First-principles data

[HSE] LaPtRhGe2, (100) film, about 8 Å thick (on the ordered crystal's own axes): calculated VBM–CBM gap = 0.00 eV
[mTASK] orthorhombic ordered Al0.75Ga0.25Sb0.5As0.5 (Amm2, #38): calculated VBM–CBM gap = 1.43 eV
[r²SCAN+SOC] tetragonal TaPd5Zn4 (P4/mmm, #123): calculated VBM–CBM gap = 0.00 eV
[HSE] Ru2AuAl3, (110) film, ~11 Å thick, indexed on the ordered crystal's axes, outermost Al replaced by Mg: calculated VBM–CBM gap = 0.00 eV
[HISS] orthorhombic GaAl2As3 (Pmn2_1, #31), (100)-oriented surface, slab thickness = 10.0 Å: calculated VBM–CBM gap = 1.67 eV
[GGA-PBEsol] orthorhombic Cr5MnRh6 (Cmmm, #65) (remark: not the ground state; doubtful): calculated VBM–CBM gap = 0.00 eV
[rev-vdW-DF2] ThCd2 (P6/mmm): calculated VBM–CBM gap = 0.00 eV
[HSEsol] α-V2O5 (Pmmn), (100) surface, 7.1 Å film: calculated VBM–CBM gap = 3.46 eV; vs measured: bulk V2O5 (Pmmn): band gap = 2.23 eV